Computed values

r2SCAN+rVV10 run on a-Ge₂₉Te₄₁Se₇S₂₃ (remark: a learned potential made the glass) finished: mass density = 4.534 g/cc, Young's modulus = 21.0 GPa, mean coordination number ⟨r⟩ = 2.60, mean bond distance = 2.489 Å, energy of formation from the elements = -0.0842 eV/atom
r2SCAN+rVV10 run on amorphous Zr83W17 oxide (remark: a learned potential made the glass) finished: mass density = 5.730 g/cc, Young's modulus = 118 GPa, mean cation coordination number = 6.31, mean bond distance = 2.091 Å, energy of formation from the elements = -3.36 eV/atom
r2SCAN+rVV10 run on amorphous Al80Hf20 oxynitride with 37% N (remark: a learned potential made the glass) finished: mass density = 4.906 g/cc, Young's modulus = 186 GPa, mean cation coordination number = 4.63, mean bond distance = 1.913 Å, energy of formation from the elements = -2.56 eV/atom
r2SCAN+rVV10 run on a-(Al₂O₃)₀.₅₆₂(HfO₂)₀.₄₃₈ (remark: a learned potential made the glass) finished: mass density = 5.448 g/cc, Young's modulus = 164 GPa, mean cation coordination number = 5.17, mean bond distance = 1.921 Å, energy of formation from the elements = -3.37 eV/atom
r2SCAN+rVV10 run on amorphous Si42Ge27Te31 (remark: a learned potential made the glass) finished: mass density = 4.386 g/cc, Young's modulus = 50.9 GPa, mean coordination number ⟨r⟩ = 3.39, mean bond distance = 2.486 Å, energy of formation from the elements = 0.123 eV/atom
r2SCAN+rVV10 run on a-(La₂O₃)₀.₃₀₇(Sc₂O₃)₀.₂₆₈(HfO₂)₀.₄₂₅ (remark: a learned potential made the glass) finished: mass density = 6.545 g/cc, Young's modulus = 117 GPa, mean cation coordination number = 6.43, mean bond distance = 2.277 Å, energy of formation from the elements = -3.78 eV/atom
r2SCAN+rVV10 run on a-(In₂O₃)₀.₄₂₉(MgO)₀.₃₁₄(ZnO)₀.₁₅₇(SnO₂)₀.₁ (remark: a learned potential made the glass) finished: mass density = 6.105 g/cc, Young's modulus = 112 GPa, mean cation coordination number = 5.26, mean bond distance = 2.114 Å, energy of formation from the elements = -1.95 eV/atom
r2SCAN+rVV10 run on a-Sb₃₅Se₅₂S₁₃ (remark: a learned potential made the glass) finished: mass density = 4.932 g/cc, Young's modulus = 20.4 GPa, mean bond distance = 2.602 Å, energy of formation from the elements = -0.148 eV/atom